DFT results

HSE03 run on orthorhombic YScInN3 (010) surface (#44), d_slab = 4.7 Å finished: E_vac − E_CBM = 2.03 eV
PBEsol run on trigonal HgZnTe2 (#156), neutral tellurium on the mercury site, 36 atoms per supercell, pure elements as reference finished: E_form = 1.66 eV
PBE run on Pd3PtGeSi3 (Pm) finished: average distance from Pt to its 10 nearest neighbors = 2.694 angstrom, average distance from Pd to its 10 nearest neighbors = 2.711 angstrom
PBEsol run on tetragonal PbSn4Se5 (100) surface (#139), d_slab = 4.2 Å finished: E_vac − E_CBM = 3.60 eV
PBE+D3(BJ) run on TaW3S7Se (P3m1), neutral S vacancy (site 2 of 7), 36-atom cell, from the pure elements finished: E_form = 3.69 eV
PBEsol run on tetragonal PtNiGa2 (110) surface (#123), d_slab = 4.2 Å finished: surface energy σ = 1.05 J m-2
PBE run on trigonal MgCd2Ag3 (#164) finished: (ρλ)_ab = 10.06 10⁻¹⁶ Ω m², ρλ figure of merit for c-axis transport = 10.37 10⁻¹⁶ Ω m², mixing enthalpy with respect to Pm-3m MgAg and Pm-3m CdAg = -10.33 meV atom⁻¹
PBEsol run on Lu2Pt2BiSb (R3m), (11-20) surface, 4.6 Å film finished: average nearest-neighbor distance = 2.656 angstrom, film thickness t from the outermost nuclear positions = 2.833 angstrom, shortest interatomic distance = 2.579 angstrom